Computed values

1. ScAsS in P4/nmm: PBEsol volume 17.6 Å³/atom